DFT results

Ga dangling bond (backed by two As and one O) with Ge in place of the Ga near the interface of Al2O3 on cation-terminated In0.5Ga0.5As(001), 0.4 Å below interface 1 on the In0.5Ga0.5As side, top Al2O3/cation-terminated In0.5Ga0.5As(001) interface by DFT (r2SCAN) (remark: one site in one model; not checked against measurements) → passivation reaction energy (negative if exothermic) exchanging atoms with Ge and α-Ga (Fermi level at mid-gap of In0.5Ga0.5As) 0.64 eV